1. CoVS2 (Pnma): r2SCAN ⟨V_Bader⟩(Co) 12.0 Å³, ⟨V_Bader⟩(V) 10.2 Å³, ⟨V_Bader⟩(S) 19.6 Å³
2. Sc6TeSe3 (P21/m): r2SCAN scandium 3d density of states at the Fermi energy per eV per scandium atom 0.67, tellurium 5s density of states at the Fermi energy per eV per tellurium atom 0.006, tellurium 5p density of states at the Fermi energy per eV per tellurium atom 0.039, selenium 4p density of states at the Fermi energy per eV per selenium atom 0.040
3. CsRb2AlSb2 (Ibam, orthorhombic): r2SCAN+rVV10 mean atoms-in-molecules (AIM) charge on Cs 0.66 e, mean atoms-in-molecules (AIM) charge on Rb 0.73 e, mean atoms-in-molecules (AIM) charge on Al 1.54 e, mean atoms-in-molecules (AIM) charge on Sb -1.83 e
4. MgAgAu2 (Pmmn, orthorhombic): r2SCAN Ag 4d orbital occupancy per atom 9.9, centre of gravity of the occupied Ag 4d states with respect to the Fermi energy -4.97 eV, Au 5d orbital occupancy per atom 9.8, centre of gravity of the occupied Au 5d states with respect to the Fermi energy -4.70 eV
5. LiCmW2O8 (P-1, triclinic): r2SCAN electron band mass 8.90 m0
6. Nd2InGe2 (P4/mbm, tetragonal): r2SCAN (remark: metallic, and in good metals electrons carry most of the heat) B/G 1.79, v_l 4.01 km/s, transverse elastic wave velocity v_t 2.27 km/s, average sound velocity 2.52 km/s, Θ_D 257 K, κ_L,min 0.56 W/m·K
7. C8H5N4NaO4 (P-1, triclinic): r2SCAN+rVV10 shifted to the HSE06 gap calculated absorption onset energy minus bandgap 0.01 eV, direct absorption onset at α = 10 μm⁻¹ 2.45 eV, coefficient of direct absorption for 589 nm light 0.00 per μm, η_max of an ideal 0.5 μm thick solar cell (direct transitions only) 11.1 %
8. Er2SiO4S (Cmce): r2SCAN (remark: 4f levels left out) hydrostatic pressure coefficient of the energy gap -0.4 meV/GPa, calculated band-gap deformation potential dE_g/d ln V 0.05 eV, calculated logarithmic volume derivative of the minimum direct bandgap -0.18 eV, bulk modulus 131 GPa
9. VGe2 (P6222): r2SCAN C11 283 GPa, C12 59.6 GPa, C13 69.3 GPa, C33 349 GPa, C44 111 GPa
10. RbTlCdCl6 (P312, trigonal): r2SCAN+rVV10 mean atomic volume 31.2 Å^3/atom
11. AgPt4Te8 (F-43m, cubic): r2SCAN+rVV10 D(E_F) with spin-orbit interaction 0.35 per eV per atom
12. BaMgGe (P63/mmc, hexagonal): r2SCAN E_form -0.55 eV atom⁻¹
13. Ca2HfVO6 (P21/c, monoclinic): r2SCAN+U hole mass m_h at 25 degrees from [101] 5.5 m0, hole mass m_h at 10 degrees from [10−1] 7.1 m0, hole effective mass along b 8.7 m0
14. CaFePdAs2 (I-4m2, tetragonal): r2SCAN with spin–orbit coupling anisotropy constant K -0.62 MJ/m³, MAE -0.36 meV per magnetic atom
15. Sr3Si4P6 (P21/m, monoclinic): r2SCAN hole effective mass along b 0.47 m0, hole mass m_h at 6 degrees from [10−1] 0.93 m0, hole mass m_h at 17 degrees from [101] 1.8 m0
16. Ba8PdAgAu2 (P2/m, monoclinic): r2SCAN Au 5d orbital occupancy per atom 9.8, centre of gravity of the occupied Au 5d states with respect to the Fermi energy -4.89 eV
17. CrCu7 (Fm-3m, cubic): r2SCAN ⟨V_Bader⟩(Cr) 10.9 Å³, ⟨V_Bader⟩(Cu) 12.1 Å³
18. Pr5C2Br8 (P-1, triclinic): r2SCAN+rVV10 ⟨V_Bader⟩(Pr) 21.2 Å³, ⟨V_Bader⟩(C) 15.6 Å³, ⟨V_Bader⟩(Br) 39.3 Å³
19. Ca2LaIrO6 (P21/c, monoclinic): r2SCAN magnetic moment per atom 0.20 Bohr magnetons per atom
20. RbCoOsP2 (I-4m2, tetragonal): r2SCAN small-sphere absorption in water over the 400–700 nm range 17 μm²/μm³, small-sphere absorption in water over the 700–1350 nm range 3.8 μm²/μm³
21. ordered Sr0.5Ca0.5Ni (Amm2, orthorhombic): r2SCAN strontium 4d density of states at the Fermi energy per eV per strontium atom 0.33, calcium 3d density of states at the Fermi energy per eV per calcium atom 0.20, nickel 3d density of states at the Fermi energy per eV per nickel atom 0.54
22. V12MnSn3 (Pmmm, orthorhombic): r2SCAN V 3d orbital occupancy per atom 4.0, centre of gravity of the occupied V 3d states with respect to the Fermi energy -1.54 eV, Mn 3d orbital occupancy per atom 5.7, centre of gravity of the occupied Mn 3d states with respect to the Fermi energy -2.48 eV, Sn 5s orbital occupancy per atom 1.3, centre of gravity of the occupied Sn 5s states with respect to the Fermi energy -8.66 eV
23. TaPt6In (P4/mmm, tetragonal): r2SCAN mean atomic volume 15.9 Å^3/atom
24. LaPtTl (P-62m): r2SCAN distance between the nearest platinum and thallium atoms 2.87 Å, distance between the nearest lanthanum and platinum atoms 3.14 Å
25. ScGa2AlS6 (C2/c, monoclinic): r2SCAN electron m* at 7° relative to [101] 0.70 m0, electron m* at 27° relative to [10−1] 1.4 m0, electron effective mass m_e* along the b direction 2.2 m0
26. N4I (Pna21, orthorhombic): r2SCAN+rVV10 EFG tensor eigenvalue V_zz for I 113 ×10²¹ V/m², I-site field-gradient asymmetry parameter 0.39, magnitude of e²qQ/h at the I site 1887 MHz, frequency of the uppermost I NQR line 550 MHz
27. Ca2Rh5ZnSi2 (P4/mbm, tetragonal): r2SCAN EFG tensor eigenvalue V_zz for Ca 3.56 ×10²¹ V/m², Ca-site field-gradient asymmetry parameter 0.74, magnitude of e²qQ/h at the Ca site 3.51 MHz, frequency of the uppermost Ca NQR line 0.708 MHz, EFG tensor eigenvalue V_zz for Zn 1.68 ×10²¹ V/m², Zn-site field-gradient asymmetry parameter 0.00
28. W2TeSe2S (P3m1): r2SCAN+rVV10 convex hull distance ΔE_hull 54 meV atom⁻¹, E_coh 5.14 eV atom⁻¹, ρ_calc 8.99 g/cm^3, formation energy with SOC -0.485 eV atom⁻¹
29. Zr2Cr4Si5 (Ibam, orthorhombic): r2SCAN small-sphere absorption in water over the 400–700 nm range 12 μm²/μm³, small-sphere absorption in water over the 700–1350 nm range 4.5 μm²/μm³
30. BaNiIrP2 (I-4m2, tetragonal): r2SCAN real part of the dielectric constant at a wavelength of 633 nm -0.96, ε″(633 nm) 6.4
31. Ca3In2Ga9 (Immm, orthorhombic): r2SCAN real part of the dielectric constant at a wavelength of 633 nm -4.5, ε″(633 nm) 32
32. RbTl2MoCl8 (P2/m): r2SCAN+U+rVV10 mean atoms-in-molecules (AIM) charge on Rb 0.87 e, mean atoms-in-molecules (AIM) charge on Tl 0.98 e, mean atoms-in-molecules (AIM) charge on Mo 1.81 e, mean atoms-in-molecules (AIM) charge on Cl -0.58 e